Formula & Symmetry & Method & Lowest optical phonon at the zone centre (negative if imaginary) [cm⁻¹] \\
\hline
CoPtNi5 & R3m & MACE-MPA-0 (machine-learned potential) & 51.46 \\